Computed values

When Ti3CrTe6 in R-3, #148 is calculated with PBEsol+SOC, the density of states within about 0.2 eV of the Fermi level is 0.720 states/eV per atom, the largest spin moment on one atom is 3.274 μB and the largest orbital moment on one atom, in size is 0.010 μB.